Calculated properties

a Si dangling bond (backed by three O) near the interface of SiO2 on the polar faces of 4H-SiC, 4.6 Å into the amorphous SiO2 from interface 1, the Si face, (0001), of 4H-SiC against SiO2, total charge 0, reaction: Si• + HF → Si-F + H / DFT (r2SCAN) (remark: one path at one site in one model; the released atom ends up bonded, not free; an end point may not be fully relaxed; more than one step, with one saddle converged; not checked against measurements) / energy of the transition state relative to the neutral dangling bond alone and HF in the gas: 0.60 eV
threefold-coordinated Si with two O and one Si neighbours and an unpaired dangling bond, near the SiO2/Si(001) interface (model 2), 0.9 Å into the amorphous SiO2 from interface 1, total charge 0, reaction: Si• + HF → Si-F + H / DFT (r2SCAN) (remark: one path at one site in one model; a route with other bond changes is lower; the released atom ends up bonded, not free; an end point may not be fully relaxed; more than one step, with one saddle converged; not checked against measurements) / energy of the transition state relative to the neutral dangling bond alone and HF in the gas: 0.61 eV
Ga dangling bond with two As and one O back-bond near the Al2O3/cation-terminated In0.5Ga0.5As(001) interface, 0.5 Å into the In0.5Ga0.5As from interface 2, the lower cation-terminated (001) face of In0.5Ga0.5As against Al2O3, total charge 0, reaction: among the atoms of Ga• + HF, a step that breaks In-As, In-F, Al-O and O-H and forms Ga-F, In-H and Al-F / hybrid DFT (HSE06) (remark: one path at one site in one model; a more direct path may be much lower; not checked against measurements) / energy of the transition state relative to the neutral dangling bond alone and HF in the gas: 0.44 eV
a Ga dangling bond (backed by three N) near the interface of SiO2 on the polar faces of Al0.25Ga0.75N, 0.6 Å into the Al0.25Ga0.75N from interface 1, the metal face, (0001), of Al0.25Ga0.75N against SiO2, total charge 0, reaction: Ga• + HF → Ga-F + H / r²SCAN+rVV10 (remark: one path at one site in one model; the released atom ends up bonded, not free; an end point may not be fully relaxed; a doubtful saddle; no saddle lies above both ends; more than one step, with one saddle converged; not checked against measurements) / energy of the transition state relative to the neutral dangling bond alone and HF in the gas: -0.79 eV